aqueous cleavage of the Ge-Ge bond of GeH2(GeH3)-GeH3 (a cluster model of germanium) by acid hydrolysis with H3O⁺, explicit solvation by 3 extra waters, 1 molar etchant, direct channel, not via an adduct by ωB97M-V/SMD//B3LYP-D4 (remark: this method missed its lab check; ωB97M-V's barriers for Ge and SiGe are far above those from measured etch rates) → Gibbs energy barrier at 25 °C (largest rise from the reactants or any minimum reached first) 192.7 kJ/mol, log10 of the Eyring rate per bond in s⁻¹ (25 °C, 1 mol/L of etchant) -21.0, log10 of the second-order Eyring rate constant per bond in L mol⁻¹ s⁻¹ (25 °C, dilute limit) -21.0
Ge-Si bond oxidation in an aqueous medium with HO₂⁻ as the oxidant (SiGe represented by a GeH(SiH₃)(OH)-SiH₃ cluster), microsolvated by 3 additional H2O, etchant at 1 M, multistep oxidative route, not the lowest identified by ωB97M-V/C-PCM//B3LYP-D4 (remark: this method missed its lab check; the vibrations don't confirm a saddle; ωB97M-V's barriers for Ge and SiGe are far above those from measured etch rates) → Gibbs energy barrier at 25 °C (largest rise from the reactants or any minimum reached first) 35.9 kJ/mol
Si–O hydrolysis (cluster: Si(OH)₃-OSi(OH)₃, model for: SiO₂, reagent and solvent: water), neat H₂O, 3 added explicit H₂O, associative route other than the lowest-lying one located by ωB97M-V/SMD//B3LYP-D4 (remark: this method missed its lab check) → Gibbs energy barrier at 25 °C (largest rise from the reactants or any minimum reached first) 82.0 kJ/mol
the aqueous cleavage of the Si-N bond of Si(OH)3-NH2 (a cluster model of silicon nitride) by HF2⁻ with NH4⁺, 3 further explicit waters, etchant at 1 mol/L, its parts already together, associative path by ωB97M-V/C-PCM//B3LYP-D4 (remark: this method missed its lab check; ωB97M-V's Si-N barriers are far below those from measured etch rates) → Gibbs energy barrier at 25 °C (largest rise from the reactants or any minimum reached first) 23.4 kJ/mol, log10 of the Eyring rate per bond in s⁻¹ (25 °C, 1 mol/L of preassociated etchant) 8.7
aqueous cleavage of the Si-As bond of SiH2(OH)-AsH2 (a cluster model of arsenic-doped silicon) by water, in neat water with 3 additional explicit waters, direct route without adduct formation by r2SCAN-D4/SMD//B3LYP-D4 (remark: this method missed its lab check) → Gibbs energy barrier at 25 °C (largest rise from the reactants or any minimum reached first) 72.1 kJ/mol, log10 of the Eyring rate per bond in s⁻¹ (25 °C, in pure water) 0.2
the aqueous cleavage of the Si-Cl bond of SiCl(OH)2-Cl by HF, 3 further explicit waters, etchant at 1 mol/L, associative path by ωB97M-V/SMD//B3LYP-D4 (remark: this method missed its lab check) → Gibbs energy barrier at 25 °C (largest rise from the reactants or any minimum reached first) 44.7 kJ/mol, log10 of the Eyring rate per bond in s⁻¹ (25 °C, 1 mol/L of etchant) 5.0, log10 of the second-order Eyring rate constant per bond in L mol⁻¹ s⁻¹ (25 °C, dilute limit) 5.0
reaction of H₃PO₄ with Ga(OH)F(H₂O)–OGa(OH)₂(H₂O) (model compound for Ga₂O₃) that cleaves the Ga–O linkage in aqueous solution, 3 additional explicit water molecules, 1 M etchant, pathway in which the metal first binds the incoming group by ωB97M-V/SMD//B3LYP-D4 (remark: this method missed its lab check; the metal has fewer neighbors than in many solids, so may react far more easily than its film; the metal may hold too few waters; ωB97M-V's barriers on metals are below measured ones; forms with a further bridge, which can be much lower, were left out) → Gibbs energy barrier at 25 °C (largest rise from the reactants or any minimum reached first) 50.7 kJ/mol, log10 of the Eyring rate per bond in s⁻¹ (25 °C, 1 mol/L of etchant) 3.9
cleavage of the In–N bond by aqueous F⁻ in the In(OH)₂(H₂O)-NHIn(OH)₂(H₂O) cluster model of InN, 3 additional explicit water molecules, 1 M etchant, pathway in which the metal first binds the incoming group by PBE0-D3(BJ)/SMD//B3LYP-D4 (remark: this method missed its lab check; the metal has fewer neighbors than in many solids, so may react far more easily than its film; the metal may hold too few waters; ωB97M-V's barriers on metals are below measured ones; forms with a further bridge, which can be much lower, were left out) → Gibbs energy barrier at 25 °C (largest rise from the reactants or any minimum reached first) 67.0 kJ/mol, log10 of the Eyring rate per bond in s⁻¹ (25 °C, 1 mol/L of etchant) 1.0
aqueous Si–N bond cleavage by HF₂⁻ at a Si(OH)-NH corner site of the Si₄(NH)₆ cage model of silicon nitride (other corners H-terminated), 3 additional explicit water molecules, 1 M etchant, associative pathway, not the lowest path found by r2SCAN-D4/SMD//B3LYP-D4 (remark: this method missed its lab check; ωB97M-V's Si-N barriers are far below those from measured etch rates) → Gibbs energy barrier at 25 °C (largest rise from the reactants or any minimum reached first) 33.4 kJ/mol
Ge-Si bond oxidation in an aqueous medium with HO₂⁻ as the oxidant (SiGe represented by a Ge(SiH₃)₂F-SiH₃ cluster), microsolvated by 3 additional H2O, etchant at 1 M, multistep oxidative route, not the lowest identified by LC-ωPBE-D3(BJ)/SMD//B3LYP-D4 (remark: this method missed its lab check; rough, as a constrained structure stands in for a saddle; ωB97M-V's barriers for Ge and SiGe are far above those from measured etch rates) → Gibbs energy barrier at 25 °C (largest rise from the reactants or any minimum reached first) 53.0 kJ/mol
Si–O bond scission in aqueous Si(OH)F₂-OSi(OH)₃, a molecular model of SiO₂, by H2O with the aid of H₃PO₄, 3 additional explicit water molecules, 1 M etchant, associative pathway, not the lowest path found by ωB97M-V/C-PCM//B3LYP-D4 (remark: this method missed its lab check) → Gibbs energy barrier at 25 °C (largest rise from the reactants or any minimum reached first) 74.1 kJ/mol
wet-etch step in which OH⁻(aq) breaks the Si-Si bond of SiH₂(OH)-Si(GeH₃)₃ (cluster model of SiGe), 3 additional explicit H₂O, etchant at 1 mol L⁻¹, associative reaction path by PBE0-D3(BJ)/SMD//B3LYP-D4 (remark: this method missed its lab check) → Gibbs energy barrier at 25 °C (largest rise from the reactants or any minimum reached first) 58.4 kJ/mol, log10 of the Eyring rate per bond in s⁻¹ (25 °C, 1 mol/L of etchant) 2.6
Si–O bond cleavage by H₃PO₄ in the low-k organosilicate cluster model Si(CH₃)₂(OH)-OSi(OH)₃ in aqueous solution, explicit solvation by 3 extra waters, 1 molar etchant, direct channel, not via an adduct by LC-ωPBE-D3(BJ)/SMD//B3LYP-D4 (remark: this method missed its lab check) → Gibbs energy barrier at 25 °C (largest rise from the reactants or any minimum reached first) 93.8 kJ/mol, log10 of the Eyring rate per bond in s⁻¹ (25 °C, 1 mol/L of etchant) -3.6
oxidation of the Ge–Ge bond in the germanium cluster model GeH₂(GeH₃)–GeH₃ by HO₂⁻ in aqueous solution, oxidation in a single elementary step, 1 molar etchant, 3 more waters included explicitly by LC-ωPBE-D3(BJ)/SMD//B3LYP-D4 (remark: this method missed its lab check; ωB97M-V's barriers for Ge and SiGe are far above those from measured etch rates) → Gibbs energy barrier at 25 °C (largest rise from the reactants or any minimum reached first) 148.7 kJ/mol, log10 of the Eyring rate per bond in s⁻¹ (25 °C, 1 mol/L of etchant) -13.3
the aqueous cleavage of the Al-N bond of Al(OH)2(H2O)-NHAl(OH)2(H2O) (a cluster model of AlN) by F⁻, 3 further explicit waters, etchant at 1 mol/L, a path on which the metal first binds the new group by r2SCAN-D4/SMD//B3LYP-D4 (remark: this method missed its lab check; the metal has fewer neighbors than in many solids, so may react far more easily than its film; the metal may hold too few waters; ωB97M-V's barriers on metals are below measured ones; forms with a further bridge, which can be much lower, were left out) → Gibbs energy barrier at 25 °C (largest rise from the reactants or any minimum reached first) 49.3 kJ/mol, log10 of the Eyring rate per bond in s⁻¹ (25 °C, 1 mol/L of etchant) 4.2
aqueous-phase Si–O bond scission in the SiO₂ cluster model Si(OH)F₂-OSiH₃ by HO₂⁻ without O–O cleavage in the anion, 3 additional explicit water molecules, 1 M etchant, associative pathway, not the lowest path found by PBE0-D3(BJ)/SMD//B3LYP-D4 (remark: this method missed its lab check) → Gibbs energy barrier at 25 °C (largest rise from the reactants or any minimum reached first) 75.2 kJ/mol
NH₂O⁻-induced Si–C bond scission in SiF₃–CH₃ (low-k OSG cluster model) in aqueous solution, 3 additional explicit H₂O, etchant at 1 mol L⁻¹, associative reaction path by ωB97M-V/SMD//B3LYP-D4 (remark: this method missed its lab check) → Gibbs energy barrier at 25 °C (largest rise from the reactants or any minimum reached first) 123.8 kJ/mol, log10 of the Eyring rate per bond in s⁻¹ (25 °C, 1 mol/L of etchant) -8.9, log10 of the second-order Eyring rate constant per bond in L mol⁻¹ s⁻¹ (25 °C, dilute limit) 1.3
aqueous oxidation of the Si-Si bond of Si(OH)-Si under the dimer of a nine-atom cage cut from Si(100) and capped with H (a cluster model of silicon) by H2O2, stepwise oxidative pathway, 1 M etchant, 3 added explicit waters by LC-ωPBE-D3(BJ)/SMD//B3LYP-D4 (remark: this method missed its lab check) → Gibbs energy barrier at 25 °C (largest rise from the reactants or any minimum reached first) 104.6 kJ/mol, log10 of the Eyring rate per bond in s⁻¹ (25 °C, 1 mol/L of etchant) -5.5
reaction of the MoO₃ model cluster MoO₂(OH)-OMoO₂OH with two molecules of HF in water that breaks the Mo–O bond, extra explicit H2O: 3, etchant: 1 mol/L, preassociated, pathway: metal binds incoming ligand first by r2SCAN-D4/SMD//B3LYP-D4 (remark: this method missed its lab check; the metal has fewer neighbors than in many solids, so may react far more easily than its film; the metal may hold too few waters; ωB97M-V's barriers on metals are below measured ones; forms with a further bridge, which can be much lower, were left out) → Gibbs energy barrier at 25 °C (largest rise from the reactants or any minimum reached first) 25.1 kJ/mol, log10 of the Eyring rate per bond in s⁻¹ (25 °C, 1 mol/L of preassociated etchant) 8.4
aqueous Si–O bond cleavage by H2O, assisted by NH₃, in the low-k organosilicate model cluster Si(OSiH₃)₂(CH₃)-OSiH₃, 3 additional explicit H₂O, etchant at 1 mol L⁻¹, associative reaction path by ωB97M-V/SMD//B3LYP-D4 (remark: this method missed its lab check) → Gibbs energy barrier at 25 °C (largest rise from the reactants or any minimum reached first) 75.0 kJ/mol, log10 of the Eyring rate per bond in s⁻¹ (25 °C, 1 mol/L of etchant) -0.3, log10 of the second-order Eyring rate constant per bond in L mol⁻¹ s⁻¹ (25 °C, dilute limit) -0.3
aqueous acid attack by H₃O⁺ on cluster-modeled SiBN (B(OH)₂-NHSiH₃) with hydrolytic B-N bond rupture, 3 additional explicit water molecules, 1 M etchant, associative pathway, not the lowest path found by PBE0-D3(BJ)/SMD//B3LYP-D4 (remark: this method missed its lab check) → Gibbs energy barrier at 25 °C (largest rise from the reactants or any minimum reached first) 53.9 kJ/mol
Si–N bond-breaking reaction between HCl and Si(NH₂)₃-NH₂ (silicon nitride in the cluster approximation) under aqueous conditions, adduct-free direct pathway, 1 M etchant as a preformed complex, 3 added explicit waters by LC-ωPBE-D3(BJ)/SMD//B3LYP-D4 (remark: this method missed its lab check; a lower path may exist; ωB97M-V's Si-N barriers are far below those from measured etch rates) → Gibbs energy barrier at 25 °C (largest rise from the reactants or any minimum reached first) 52.5 kJ/mol, log10 of the Eyring rate per bond in s⁻¹ (25 °C, 1 mol/L of preassociated etchant) 3.6
oxidative reaction of H₂O₂ with the Si–H bond of Si(GeH₃)(SiH₃)(OH)–H (a molecular model of SiGe) in aqueous medium, stepwise oxidative pathway, 1 M etchant, 3 added explicit waters by LC-ωPBE-D3(BJ)/SMD//B3LYP-D4 (remark: this method missed its lab check) → Gibbs energy barrier at 25 °C (largest rise from the reactants or any minimum reached first) 145.1 kJ/mol, log10 of the Eyring rate per bond in s⁻¹ (25 °C, 1 mol/L of etchant) -12.6
the aqueous cleavage of the Si-C bond of Si(OSiH3)3-CH3 (a cluster model of a low-k organosilicate) by HF with H3O⁺, 3 further explicit waters, etchant at 1 mol/L, its parts already together, associative path by ωB97M-V/C-PCM//B3LYP-D4 (remark: this method missed its lab check) → Gibbs energy barrier at 25 °C (largest rise from the reactants or any minimum reached first) 183.7 kJ/mol, log10 of the Eyring rate per bond in s⁻¹ (25 °C, 1 mol/L of preassociated etchant) -19.4
cleavage of the Si–C bond in Si(OH)₃-CH₂SiH₃ (model cluster for SiC or SiCO) by aqueous HF₂⁻, 2 further explicit waters, etchant at 1 mol/L, an alternative to the lowest path found, dissociative path by LC-ωPBE-D3(BJ)/SMD//B3LYP-D4 (remark: this method missed its lab check) → Gibbs energy barrier at 25 °C (largest rise from the reactants or any minimum reached first) 175.7 kJ/mol
Si-O bond cleavage in Si(OH)F₂-OH by HF in aqueous solution, 3 additional explicit H₂O, etchant at 1 mol L⁻¹, associative reaction path by ωB97M-V/C-PCM//B3LYP-D4 (remark: this method missed its lab check) → Gibbs energy barrier at 25 °C (largest rise from the reactants or any minimum reached first) 39.1 kJ/mol, log10 of the Eyring rate per bond in s⁻¹ (25 °C, 1 mol/L of etchant) 5.9
Si–N bond cleavage by F⁻ in the silicon nitride cluster model Si(NH₂)₃-NH₂ in aqueous solution, 3 additional explicit H₂O, etchant at 1 mol L⁻¹, associative reaction path by DLPNO-CCSD(T)/CBS//B3LYP-D4 plus ωB97M-V/SMD solvation (remark: this method missed its lab check; ωB97M-V's Si-N barriers are far below those from measured etch rates) → Gibbs energy barrier at 25 °C (largest rise from the reactants or any minimum reached first) 80.3 kJ/mol, log10 of the Eyring rate per bond in s⁻¹ (25 °C, 1 mol/L of etchant) -1.3
Si–N bond cleavage by F⁻ in the silicon nitride cluster model Si(NH₂)₂F-NHSiH₃ in aqueous solution, 1 further explicit water, etchant at 1 mol/L, associative path by ωB97M-V/C-PCM//B3LYP-D4 (remark: this method missed its lab check; with so few waters the separated reactants lie too high, so the etchant seems too reactive; ωB97M-V's Si-N barriers are far below those from measured etch rates) → Gibbs energy barrier at 25 °C (largest rise from the reactants or any minimum reached first) 98.8 kJ/mol, log10 of the Eyring rate per bond in s⁻¹ (25 °C, 1 mol/L of etchant) -4.5
reaction of HF with Si(GeH₃)F₂–GeH₃ (model compound for SiGe) that cleaves the Si–Ge linkage in aqueous solution, 3 additional explicit H₂O, etchant at 1 mol L⁻¹, associative reaction path by ωB97M-V/SMD//B3LYP-D4 (remark: this method missed its lab check; ωB97M-V's barriers for Ge and SiGe are far above those from measured etch rates) → Gibbs energy barrier at 25 °C (largest rise from the reactants or any minimum reached first) 62.0 kJ/mol, log10 of the Eyring rate per bond in s⁻¹ (25 °C, 1 mol/L of etchant) 1.9, log10 of the second-order Eyring rate constant per bond in L mol⁻¹ s⁻¹ (25 °C, dilute limit) 1.9
Ge–Si hydrolysis (cluster: GeHF₂-SiH₃, model for: SiGe, reagent and solvent: water), associative pathway in pure water, 3 extra explicit H2O by ωB97M-V/SMD//B3LYP-D4 (remark: this method missed its lab check; ωB97M-V's barriers for Ge and SiGe are far above those from measured etch rates) → Gibbs energy barrier at 25 °C (largest rise from the reactants or any minimum reached first) 165.8 kJ/mol, log10 of the Eyring rate per bond in s⁻¹ (25 °C, in pure water) -16.2
the aqueous oxidation of the Si-H bond of Si(OSiH3)(SiH3)(OH)-H (a cluster model of silicon with oxygen) by H2O2, 3 further explicit waters, etchant at 1 mol/L, multistep oxidation by ωB97M-V/SMD//B3LYP-D4 (remark: this method missed its lab check) → Gibbs energy barrier at 25 °C (largest rise from the reactants or any minimum reached first) 119.0 kJ/mol, log10 of the Eyring rate per bond in s⁻¹ (25 °C, 1 mol/L of etchant) -8.1, log10 of the second-order Eyring rate constant per bond in L mol⁻¹ s⁻¹ (25 °C, dilute limit) -8.1
reaction of HF with Ga(OH)₂(H₂O)–OGa(OH)₂(H₂O) (model compound for Ga₂O₃) that cleaves the Ga–O linkage in aqueous solution, 3 additional explicit water molecules, 1 M etchant, pathway in which the metal first binds the incoming group by ωB97M-V/SMD//B3LYP-D4 (remark: this method missed its lab check; the metal has fewer neighbors than in many solids, so may react far more easily than its film; the metal may hold too few waters; ωB97M-V's barriers on metals are below measured ones; forms with a further bridge, which can be much lower, were left out) → Gibbs energy barrier at 25 °C (largest rise from the reactants or any minimum reached first) 30.9 kJ/mol, log10 of the Eyring rate per bond in s⁻¹ (25 °C, 1 mol/L of etchant) 7.4